Computed values

We ran r²SCAN+U on Li₅V₃O₈ in P2/m, #10 and found that its ρ is 3.76 g/cm^3 and its decomposition energy (negative if stable) is 26 meV atom⁻¹.

When RbMnAs in P4/nmm, #129 is calculated with hybrid DFT (HSE06), the computed direct gap Eg^dir is 1.55 eV and the ρ is 4.30 g/cm^3.